one-shot HSE06 on r²SCAN+rVV10 orbitals and geometries gives a free-standing (101)-oriented anatase TiO2 film (I41/amd, 6 cation layers thick) (2×1 supercell, non-passivated, 2 Nd_Ti and 1 V_O in each 39 Å² cell, dopants placed in the outermost cation layer) (remark: not checked against measurements; the k-mesh can miss a band edge; 4f levels left out) an ionisation energy at the face closer to the dopants of 6.63 eV and a far-side ionization potential (IP) of 8.39 eV.

HSE06 predicts that polar orthorhombic (Pca21) Hf0.5Zr0.5O2 with Y on 9.38% of the cation sites and V on 9.38% of the cation sites (stress-free, one quasi-random Hf13Zr13Y3V3O64 cell, single domain, axis 1 the long one and 3 along the polarization as counted from fluorite) (remark: not checked against measurements; the polar phase is strongly distorted; uncertain, as one strain is very soft) has a piezoelectric tensor component d31 of -11.4 pm/V, a piezoelectric tensor component d32 of -3.7 pm/V, a piezoelectric tensor component d15 of -56.0 pm/V and a piezoelectric tensor component d24 of 14.7 pm/V.

HSE06 on r²SCAN geometries predicts that the metal atom (of those within 4 Å) whose 1s level changes most at an O vacancy (charge +2) in InGaZnO4 in a low-density amorphous state at 5.53 g/cm³ (remark: such values missed their lab check; a learned potential made the glass; some sites include a lasting rearrangement of the glass) has a ⁶⁷Zn nuclear quadrupole coupling constant C_Q (mean absolute value, 9 sites with Zn in that position) of 42.4 MHz, a min abs(C_Q) of ⁶⁷Zn over 9 sites where the atom is Zn of 24.7 MHz, a maximum magnitude of the ⁶⁷Zn quadrupolar coupling constant C_Q over 9 sites where that atom is Zn of 54.6 MHz, a 1σ scatter of absolute ⁶⁷Zn C_Q values over 9 sites occupied by Zn of 11.7 MHz, a size of the quadrupole coupling C_Q of ⁶⁷Zn, mean over the 6 sites where it's bonded to 3 O of 49.7 MHz and a size of the quadrupole coupling C_Q of ⁶⁷Zn, mean over the 3 sites where it's bonded to 4 O of 27.9 MHz.

rev-vdW-DF2 gives enol-Hacac/Cu(110) (clean surface) (molecularly adsorbed at 0.93 per nm²) (remark: the same calculation in r2SCAN+rVV10 missed its lab check) an E_ads (negative for stable adsorption) of -0.83 eV.